Q: What does PW91 give for a sheet of BiGe2SbS5 (+1.5% in-plane biaxial strain) (remark: doubtful)?
A: The ionization potential is 5.58 eV.

Q: What does LAK give for a sheet of GaInSe2 (remark: doubtful)?
A: The ionization potential is 6.15 eV.

Q: What does PBE0@PBE give for a sheet of MoWTe4?
A: The ionization potential is 5.27 eV.

Task: estimate the r²SCAN result for a sheet of ScBCO (remark: doubtful).
Answer: ionization potential 4.60 eV